With r2SCAN-D4//ωB97X-D3(BJ), we obtain for the dissociative (e,2e) reaction of gas-phase WH$_2$F leading to atomic F and rearranged WH$_2$⁺ (remark: not checked against measurements) a minimum energy thermochemically required for the reaction at 0 K of 14.28 eV.
With B2GP-PLYP-D3(BJ)//ωB97X-D3(BJ), we obtain for the gas-phase dissociative electron attachment e⁻ + Ru(Me-amd)2(CO)2 → Ru(Me-amd)(CO)2⁻ + Me-amd (Me-amd: N,N'-dimethylacetamidinato) (remark: not checked against measurements) a minimum energy thermochemically required for the reaction at 0 K of 1.16 eV.
Calculations on the gas-phase ion-pair formation e⁻ + SnF4(PMe3) → SnF4⁻ + PMe3⁺ + e⁻ with PBE0-D3(BJ)//ωB97X-D3(BJ) (remark: not checked against measurements) yield a minimum energy thermochemically required for the reaction at 0 K of 6.58 eV.
With r2SCAN-D4//ωB97X-D3(BJ), we obtain for the gas-phase ion-pair formation e⁻ + Co(tmeda) → Co⁻ + tmeda⁺ + e⁻ (tmeda: tetramethylethylenediamine) (remark: not checked against measurements; a ground state's spin is unsure) a minimum energy thermochemically required for the reaction at 0 K of 6.87 eV.
With ωB97M-V//ωB97X-D3(BJ), we obtain for the gas-phase dissociative ionization e⁻ + n-C6H14 → CH3CH2CHCH2CH2CH3 + H⁺ + 2 e⁻ (parent molecule: hexane) a minimum energy thermochemically required for the reaction at 0 K of 17.62 eV.
Calculations on the gas-phase DEA reaction CF$_3$CH$_2$CH$_3$ + e⁻ → CH$_3$CHCF$_3$⁻ + H (parent molecule: 1,1,1-trifluoropropane) with PBE0-D3(BJ)//ωB97X-D3(BJ) (remark: not checked against measurements) yield a minimum energy thermochemically required for the reaction at 0 K of 3.11 eV.
Calculations on the gas-phase dissociative ionization e⁻ + SiF3(Me-amd) → SiF3⁺ + Me-amd + 2 e⁻ (Me-amd: N,N'-dimethylacetamidinato) with PBE0-D3(BJ)//ωB97X-D3(BJ) (remark: not checked against measurements) yield a minimum energy thermochemically required for the reaction at 0 K of 13.81 eV.
Calculations on the appearance of O⁺ from gaseous Zr(O)H under electron impact (co-products: ZrH + 2 e⁻) with PBE0-D3(BJ)//ωB97X-D3(BJ) (remark: not checked against measurements; a ground state's spin is unsure) yield a minimum energy thermochemically required for the reaction at 0 K of 21.53 eV.
Calculations on the gas-phase dissociative electron attachment e⁻ + HfMe(OMe) → HfMe⁻ + OCH3 with ωB97M-V//ωB97X-D3(BJ) (remark: not checked against measurements) yield a minimum energy thermochemically required for the reaction at 0 K of 5.13 eV.
Calculations on the CF$_3$⁺ + OH + 2e⁻ channel in electron ionization of gas-phase CF$_3$OH (parent molecule: trifluoromethanol) with CCSD(T)//ωB97X-D3(BJ) yield a minimum energy thermochemically required for the reaction at 0 K of 13.91 eV.
With B2GP-PLYP-D3(BJ)//ωB97X-D3(BJ), we obtain for electron-impact ion-pair formation from gas-phase TiOCl giving TiCl⁺ and O⁻ (remark: not checked against measurements) a minimum energy thermochemically required for the reaction at 0 K of 12.74 eV.
Calculations on the gas-phase DEA reaction HOCH$_2$CH$_2$OH + e⁻ → HOCH$_2$CH$_2$O⁻ + H (parent molecule: ethylene glycol) with r2SCAN-D4//ωB97X-D3(BJ) (remark: not checked against measurements) yield a minimum energy thermochemically required for the reaction at 0 K of 2.06 eV.